First-principles data

SrCo<sub>2</sub>FeP<sub>3</sub>O<sub>12</sub> (Imma, #74) by r2SCAN+U => NN P–O separation 1.52 Å, NN Fe–O separation 1.97 Å, NN Co–O separation 2.09 Å, NN Sr–O separation 2.66 Å
Rb<sub>2</sub>LuScS<sub>4</sub> (rubidium lutetium scandium sulfide) (P-3m1, #164) by r2SCAN+rVV10 => V/N 25 Å3/atom
Pd-Zn compound Pd<sub>3</sub>Zn (Pmmn, #59) by r2SCAN meta-GGA => imaginary part of the interband dielectric function at 3 eV 11, imaginary part of the interband dielectric function at 5 eV 5.6
Rb6CaO4 (P63mc) by r2SCAN meta-GGA => n(Rb 4p) per atom summed over filled states 6.0, barycentre of the filled part of the Rb 4p band referenced to the valence band edge E<sub>v</sub> -11.03 eV, n(O 2p) per atom summed over filled states 5.4, barycentre of the filled part of the O 2p band referenced to the valence band edge E<sub>v</sub> -0.52 eV
Zr-Mo-In compound Zr<sub>2</sub>MoIn (P4/mmm, #123) by r2SCAN meta-GGA => principal EFG component V<sub>zz</sub> at the Zr site 2.76 ×10²¹ V/m², electric field gradient asymmetry η at the zirconium nucleus 0.00, magnitude of e²qQ/h at the Zr site 11.7 MHz, position of the highest-frequency peak in the zirconium NQR spectrum 3.52 MHz, principal EFG component V<sub>zz</sub> at the Mo site 8.81 ×10²¹ V/m², electric field gradient asymmetry η at the molybdenum nucleus 0.00
InBa<sub>2</sub>AsO (P2<sub>1</sub>/m, #11) by r2SCAN+rVV10 => NN In–O separation 2.28 Å, NN Ba–O separation 2.59 Å, NN In–As separation 2.82 Å
Ag2GeSiSe4 (Pmn21) by r2SCAN+rVV10 => average Bader charge of Ag 0.35 e, average Bader charge of Ge 0.75 e, average Bader charge of Si 2.15 e, average Bader charge of Se -0.90 e
Sc4RhAgAu2 (R-3m) by r2SCAN meta-GGA => n(Sc 3d) per atom summed over filled states 1.8, centre of gravity of the occupied Sc 3d states with respect to the Fermi energy -2.34 eV, n(Rh 4d) per atom summed over filled states 8.5, centre of gravity of the occupied Rh 4d states with respect to the Fermi energy -2.64 eV, n(Ag 4d) per atom summed over filled states 9.8, centre of gravity of the occupied Ag 4d states with respect to the Fermi energy -5.37 eV
Ca-La-Mg compound CaLa<sub>6</sub>Mg<sub>2</sub> (C2/m, #12) by r2SCAN meta-GGA => net magnetization 0.0 μ_B/atom
Mg-Ir-Ga compound Mg<sub>2</sub>Ir<sub>2</sub>Ga (P4/mbm, #127) by r2SCAN meta-GGA => G-modulus 57.5 GPa, Young's modulus E 151 GPa, Poisson's ratio 0.31, ρ 9.97 g/cm^3, incompressibility K 126 GPa, universal elastic anisotropy (A<sub>U</sub>) 1.0
Mn-Rh-Bi compound MnRhBi<sub>3</sub> (Cmmm, #65) by r2SCAN+rVV10 => principal EFG component V<sub>zz</sub> at the Rh site 4.97 ×10²¹ V/m², electric field gradient asymmetry η at the rhodium nucleus 0.72
Rb2C2O4 (P21/c) by r2SCAN meta-GGA => band-gap shift per unit pressure -43.3 meV/GPa, calculated dE_g/d ln V 1.12 eV, calculated hydrostatic deformation potential of the lowest direct gap (dE/d ln V) 0.74 eV, incompressibility K 25.9 GPa
CrPSe<sub>2</sub>S<sub>2</sub> (C2/m, #12) by r2SCAN+rVV10 shifted to the HSE06 gap => calculated absorption edge offset above E<sub>g</sub> 0.52 eV, photon energy at which the direct absorption coefficient reaches 10 μm⁻¹ 2.62 eV, direct absorption coefficient at 589 nm 0.18 per μm, ideal solar conversion efficiency of a 0.5 micron thick PV cell without phonon-assisted absorption 13.2 %
Rb<sub>3</sub>SeF<sub>7</sub> (P4/mbm, #127) by r2SCAN meta-GGA => electron band mass 3.80 m_0
Ba-Sr-Ca compound Ba<sub>9</sub>Sr<sub>4</sub>Ca<sub>2</sub> (P-3m1, #164) by r2SCAN meta-GGA (remark: metallic, and in good metals electrons carry most of the heat) => B/G 1.82, compressional wave velocity 2.41 km/s, transverse acoustic velocity 1.36 km/s, mean acoustic wave velocity 1.51 km/s, Debye temp. 114 K, amorphous limit of the lattice thermal conductivity 0.18 W/m·K
B11 AgTi (P4/nmm, #129) by r2SCAN meta-GGA => n(Ti 3d) per atom summed over filled states 2.9, centre of gravity of the occupied Ti 3d states with respect to the Fermi energy -1.30 eV, n(Ag 4d) per atom summed over filled states 9.8, centre of gravity of the occupied Ag 4d states with respect to the Fermi energy -5.36 eV
Pt-In compound Pt<sub>13</sub>In<sub>9</sub> (C2/m, #12) by r2SCAN meta-GGA (remark: metallic, and in good metals electrons carry most of the heat) => B/G 3.67, compressional wave velocity 3.88 km/s, transverse acoustic velocity 1.73 km/s, mean acoustic wave velocity 1.96 km/s, Debye temp. 224 K, amorphous limit of the lattice thermal conductivity 0.60 W/m·K
SrNiCuGe (strontium nickel copper germanide) (R3m, #160) by r2SCAN meta-GGA => imaginary part of the interband dielectric function at 3 eV 7.5, imaginary part of the interband dielectric function at 5 eV 4.7
V-Ir-Al compound VIrAl<sub>2</sub> (P4/mmm, #123) by r2SCAN meta-GGA => mean Bader atomic volume of vanadium 14.6 Å^3, mean Bader atomic volume of iridium 25.1 Å^3, mean Bader atomic volume of aluminum 8.5 Å^3
La<sub>2</sub>RuInC (lanthanum ruthenium indium carbide) (P4/mmm, #123) by r2SCAN meta-GGA => principal EFG component V<sub>zz</sub> at the C site -3.82 ×10²¹ V/m², electric field gradient asymmetry η at the carbon nucleus 0.00
Mg<sub>3</sub>ZnN (magnesium zinc nitride) (Pm-3m, #221) by r2SCAN meta-GGA => V/N 15 Å3/atom
TcCdO<sub>4</sub>Cl (C2/m, #12) by r2SCAN meta-GGA => n(Cl 3p) per atom summed over filled states 5.6, barycentre of the filled part of the Cl 3p band referenced to the valence band edge E<sub>v</sub> -0.84 eV
ScTi<sub>2</sub>O<sub>5</sub> (scandium titanium oxide) (Cc, #9) by r2SCAN+U => average Bader charge of Sc 2.11 e, average Bader charge of Ti 2.22 e, average Bader charge of O -1.31 e
rhombohedral Cs3Pa3US8 (R-3m, No. 166) by r2SCAN+rVV10 => mean Bader atomic volume of cesium 36.7 Å^3, mean Bader atomic volume of protactinium 21.2 Å^3, mean Bader atomic volume of uranium 21.1 Å^3, mean Bader atomic volume of sulfur 31.6 Å^3